DFT results

| crystal | space group | method | calculated E_gap [eV] | experiment |
|---|---|---|---|---|
| FeAsO3 | C2/m | r2SCANh | 3.34 | - |
| Mg3ZnSc8Se16 | P-4m2 | G0W0 with spin-orbit coupling | 2.23 | - |
| MgCdGe2N4 | Pc | HSE06+D3 | 3.06 | - |
| Ba11Bi4Te5 | Cc | r2SCAN+rVV10 | 1.33 | - |
| GeSeS | Pc | DD-RSH-CAM with spin-orbit coupling | 3.12 | - |
| Ta4NbC5 | I4/m | DFT-r2SCAN | 0.00 | - |
| ScAl2N3 | P-3m1 | r2SCANh | 2.14 | - |
| Ag16Hg7AlRuSi7O32 | Cmm2 | DFT-HSE06 | 1.09 | - |
| Ba4SiN4 | P-43n | DFT-HSE06 | 2.23 | - |
| CsLi17Nb18O36 | P-3 | DFT-HSE06 | 0.76 | - |
| yttrium dichloride (YCl2) | P6_3/mmc | DFT-HSE06 | 1.02 | - |
| GeSiO4 | C222_1 | DFT-HSE06 | 6.43 | - |
| NaTaW3O12 | C2/c | DFT-HSE06 | 4.52 | - |
| barium iridate (BaIrO3) | Pnma | DFT-r2SCAN | 0.00 | BaIrO3 (9R, C2/m): optical gap 0.15 eV (single crystal, approximate, gap opening below the 180 K magnetic transition) |
| PbY2WO7 | Cmcm | DFT-r2SCAN | 1.15 | - |
| Ba2ZnO2Te | P4/mbm | DFT-r2SCAN | 1.63 | - |
| ZnTi2O4F2 | C2 | DFT-HSE06 | 4.62 | - |
| W2As3S4 | P312 | G0W0 with spin-orbit coupling | 1.40 | - |
| GeSi2O6 | Pbcn | DFT-HSE06 | 5.99 | - |
| silicon carbide (SiC) | P6_3/mmc | DFT-r2SCAN | 1.77 | SiC (6H, P63mc): band gap 3.02 eV (298 K) |
| Cs8BaTi2O9 | P-1 | DFT-HSE06 | 2.93 | - |
| tetragonal bismuth titanate | - | DFT-HSE06 | 2.84 | Bi4Ti3O12 (phase not stated): band gap 3.1 eV |
| BiRu2O6 | P-31m | DFT-r2SCAN | 0.20 | - |
| Li3Cu(C6H4O3N)4·4H2O | P1 | DD-r2SCANH with spin-orbit coupling | 3.82 | - |